| compound | symmetry | system | functional | electron work function [eV] |
|---|---|---|---|---|
| platinum silicide (Pt5Si3) | Pbam | (101) surface plane | r²SCAN | 4.84 |
| molybdenum zinc silicide (Mo2ZnSi2) | P4/mbm | (210) surface plane | r²SCAN | 4.48 |
| niobium chromium boride (Nb14CrB30) | P6/mmm | (10-12) surface plane | r²SCAN | 4.18 |
| Pt2Ir6B8Br3 | P-1 | (001) surface plane | r²SCAN | 5.73 |
| palladium boride (Pd3B2) | R-3c | (11-26) surface plane | r²SCAN | 4.73 |
| Ti10O19 | C2/m | (110) surface | r²SCAN | 4.32 |
| MnAuHg intermetallic | I4mm | (110) surface plane | r²SCAN | 4.56 |
| Be5O4Te | C2221 | (010) surface plane | r²SCAN | 4.61 |
| barium platinum gallium oxide (BaPtGaO) | P4/nmm | (001) surface plane | r²SCAN | 1.27 |
| Hf2ReIr | P4/mmm | (111) surface | r²SCAN | 4.45 |
| terbium yttrium gold arsenide (TbY3Au2As4) | P63/mmc | (10-12) surface plane | r²SCAN | 3.34 |
| Sc7O6N2 | Cmcm | (001) surface plane | r²SCAN | 2.24 |
| C53O | F-43m | (110) surface plane | r²SCAN | 4.78 |
| ZrTiBi intermetallic | I4/mmm | (116) surface plane | r2SCAN+rVV10 | 3.67 |
| PaPt5Al intermetallic | P4/mmm | (113) surface plane | r²SCAN | 4.69 |
| NaHf4AlSb2N2 | P63/mmc | (0001) surface | r2SCAN+rVV10 | 2.96 |
| Mg2Zn intermetallic | Ibam | (211) surface plane | r²SCAN | 3.78 |
| Zr5Hf2B4N4 | R-3m | (10-17) surface plane | r²SCAN | 3.50 |
| TaWMoAl intermetallic | Pmmm | (102) surface plane | r²SCAN | 4.38 |
| tantalum rhodium sulfide (Ta6RhS2) | I4/mmm | (001) surface plane | rev-vdW-DF2 | 4.23 |
| Pd3Pb3Bi4 intermetallic | I4/m | (114) surface plane | r2SCAN+rVV10 | 4.19 |
| In26TcP26Se | F-43m | (110) surface plane | r2SCAN+rVV10 | 4.24 |
| La2BC | P21/m | (101) surface plane | r²SCAN | 2.74 |
| La4GeN2 | Cmcm | (010) surface plane | r²SCAN | 2.51 |
| CaB2C2 | P4/mbm | (001) surface plane | r²SCAN | 1.64 |
| Mo4NiPt3 intermetallic | Pmmn | (001) surface plane | r²SCAN | 5.19 |
| palladium silicide (Pd13Si2) | P-1 | (131) surface plane | r²SCAN | 4.95 |
| Pd2AuHg intermetallic | P4/mmm | (101) surface plane | r²SCAN | 4.85 |
| calcium copper telluride (Ca4Cu2Te3) | P-3m1 | (01-12) surface plane | PBEsol | 3.42 |
| strontium scandium hafnium nitride (SrScHf2N4) | R-3m | (0001) surface plane | PBEsol | 3.07 |
| zirconium vanadium silicide (ZrVSi) | P4/nmm | (001) surface plane | PBEsol | 3.00 |
| niobium sulfide (Nb2S) | Cmcm | (011) surface plane | r2SCAN+D4 | 4.04 |